the dissociation of adsorbed AlH(CH3)F into adsorbed AlHF and CH3 on the Al-terminated RuAl(100) surface was studied in harmonic transition-state theory on RPBE//rev-vdW-DF2, where its 200 °C forward rate constant, log10(k/s⁻¹) equals -1.6, its 300 °C forward rate constant, log10(k/s⁻¹) equals 0.9, its 400 °C forward rate constant, log10(k/s⁻¹) equals 2.7, its log₁₀(k_−1/s⁻¹), reverse step, per site with θ = 1 for each reacting adsorbate, T = 300 °C equals 5.4 and its reactive sticking coefficient at 300 °C (log10) equals -2.4.

Within r²SCAN, Si-site S at the coincidence heterointerface of CoSi2(111) (Si termination) with Ti(0001) (substituting on the most compressed Si site, one solute atom per 0.86 nm², matched at 7:12 surface cells, rotated by 10.9°, Ti strained by -2.2% and -2.2%) (remark: not checked against measurements; an idealized interface, with no sites tried inside the Ti; the partner has distorted; the host has moments that may be an artifact; the interface was relaxed in a higher electronic state) is found to have an energy change on moving the solute from a substitutional site in bulk CoSi2 to the segregation site of -0.50 eV.

Within r²SCAN, a Ga atom (bonded to 4 O; 3.81 Å from the defect) at an O vacancy (charge 0; the missing O was bonded to 1 In and 2 Ga; nearest metals Ga at 1.5 Å, Ga at 1.6 Å, In at 2.7 Å, Zn at 3.3 Å and In at 3.5 Å) in amorphous In-Ga-Zn oxide (In:Ga:Zn = 1:3:2) (remark: such values missed their lab check; a learned potential made the glass) is found to have a nuclear quadrupole coupling constant C_Q of ⁷¹Ga of 15.2 MHz and an asymmetry ηQ of the quadrupole coupling tensor of 0.42.

Within RPBE//ωB97M-V, the gas-phase reaction Co(tmeda)Cl2 → Co(CH3N(CH2)CH2CH2N(CH3)CH3)Cl + HCl (tmeda: tetramethylethylenediamine) (remark: the same calculation in ωB97M-V missed its lab check on main-group barriers; the saddle lies below the separated products; a bond opens before this saddle, over an unknown barrier) is found to have an activation enthalpy of an individual reaction step at 298 K of 188.8 kJ/mol.

V_O + F near the Si4O5N2/Si(001) interface (at a depth of 0.3 Å in amorphous Si4O5N2 from interface 1) was studied in HSE06 (remark: one site in one model; shallow levels aren't counted; its depth differs with its charge), where its most stable defect charge state with the Fermi energy at the top of the silicon valence band equals 1 e and its charge state of lowest formation energy at the Si conduction band minimum equals -1 e.

An ordered monolayer of the thiol C11H24OS (R-SH → RS* + ½ H2, R = 11-hydroxyundecyl) on pristine Mo(110) was studied in BEEF-vdW on rev-vdW-DF2 geometries (remark: this kind of calculation missed its lab check), where its optimal packing density among 3.58, 4.09 and 4.77 (lowest energy per molecule) equals 3.58 molecules/nm².

gaseous MoCl3(OtBu)⁺ (doublet, cation of: (tert-butoxo)trichloromolybdenum) was studied in ωB97X-D3(BJ), where its energy of zero-point vibrations equals 3.550 eV.

a water molecule taken up intact or as two OH groups by amorphous InGaZnO4 formed by cooling at 270 kelvin per picosecond (void-adjacent site average) was studied in HISS (remark: a learned potential made the glass; not checked against measurements, and a related check on crystals missed), where its energy of the hydroxyl pair with respect to the undissociated molecule equals -0.80 eV.

Within ωB97M-V//ωB97X-D3(BJ), the gas-phase dissociative ionization e⁻ + AlMe(OH2) → Al(OH2) + CH3⁺ + 2 e⁻ (remark: not checked against measurements; a structure keeps a stray imaginary mode) is found to have a thermodynamic threshold energy at 0 K of 12.83 eV.

Within HSE06, Pd on Al's site in α-Al2O3 in R-3c (remark: less sure for a partly filled d or f shell; the host's gap may be too narrow) is found to have a (+1/0) defect level above the top of the valence band of 2.91 eV, a (+1/0) defect level below the bottom of the conduction band of 5.20 eV, a (0/-1) defect level above the top of the valence band of 3.60 eV, a (0/-1) defect level below the bottom of the conduction band of 4.51 eV, a (-1/-2) defect level above the top of the valence band of 5.72 eV and a (-1/-2) defect level below the bottom of the conduction band of 2.39 eV.

the reaction BN(C(CH3)(NCH3))(CH3)* → Me-amd* + B* on Ni(111) (Me-amd: N,N'-dimethylacetamidinate) was studied in harmonic transition-state theory on rev-vdW-DF2 (remark: this method missed its lab check on barriers), where its 200 °C forward rate constant, log10(k/s⁻¹) equals -5.4, its 300 °C forward rate constant, log10(k/s⁻¹) equals -2.2, its 400 °C forward rate constant, log10(k/s⁻¹) equals 0.0 and its log₁₀(k_−1/s⁻¹), reverse step, per site with θ = 1 for each reacting adsorbate, T = 300 °C equals 9.0.

Within r²SCAN, substitutional Al on the Si site adjacent to a N-site vacancy in sinoite (disilicon dinitride oxide) (q = 0) is found to have a Bader atomic charge at a single O site (distance to defect centre: 2.0 Å) of -1.63 e, a ⟨q_Bader⟩ over 2 N atoms at 2.2 Å from the defect centre of -2.32 e, a Bader atomic charge at a single Si site (distance to defect centre: 2.2 Å) of 2.29 e, a Bader atomic charge at a single Si site (distance to defect centre: 2.4 Å) of 2.36 e, a Bader atomic charge at a single N site (distance to defect centre: 2.8 Å) of -2.29 e and a ⟨q_Bader⟩ over 2 Si atoms at 3.0 Å from the defect centre of 3.13 e.